Computed values

Ag4Zn2Ge (Cmmm) was studied in DFT-PBEsol, where its density of states within about 0.2 eV of the Fermi level equals 0.193 states/eV per atom, its shear modulus (Hill average) equals 31.82 GPa, its Young's modulus (Hill average) equals 86.00 GPa, its Poisson's ratio (Hill average) equals 0.351, its longitudinal speed of sound in a polycrystal equals 3.936 km/s and its transverse speed of sound in a polycrystal equals 1.885 km/s.

CaZrTiPt2 (I-4m2) was studied in DFT-HSE06, where its density of states within about 0.2 eV of the Fermi level equals 0.403 states/eV per atom, its shear modulus (Hill average) equals 40.89 GPa, its Young's modulus (Hill average) equals 110.0 GPa, its elastic constant C11 equals 182.7 GPa, its elastic constant C12 equals 85.03 GPa and its elastic constant C13 equals 93.21 GPa.

NbRh3 (Pm-3m) (-3% biaxial strain in the (110) plane) was studied in r2SCAN-L, where its density of states within about 0.2 eV of the Fermi level equals 0.579 states/eV per atom, its mean Fermi velocity equals 5.151 10⁵ m/s, its energy relative to the unstrained cell equals 47.60 meV/atom and its mean in-plane stress, positive in tension equals -17.51 GPa.

ordered LaAl0.5Ga0.5 (Amm2) (in the La2AlSi lattice) was studied in DFT (LDA), where its density of states within about 0.2 eV of the Fermi level equals 1.016 states/eV per atom and its mean Fermi velocity equals 2.455 10⁵ m/s.

Within DFT-r2SCAN, NbCoNiSi2 (I-4m2) is found to have a density of states within about 0.2 eV of the Fermi level of 0.426 states/eV per atom, a spin polarisation near the Fermi level of -5.72 % and a largest spin moment on one atom of 0.743 μB.

Ti2ZnSn (I-4m2) was studied in DFT (LDA), where its density of states within about 0.2 eV of the Fermi level equals 0.701 states/eV per atom and its mean Fermi velocity equals 2.042 10⁵ m/s.

Within DFT (LDA), ZrAgAl2 (P4/mmm) is found to have a density of states within about 0.2 eV of the Fermi level of 0.378 states/eV per atom and a mean Fermi velocity of 5.836 10⁵ m/s.

Within DFT-r2SCAN, Pt3Pd (I4/mmm) is found to have a density of states within about 0.2 eV of the Fermi level of 1.736 states/eV per atom and a mean Fermi velocity of 3.177 10⁵ m/s.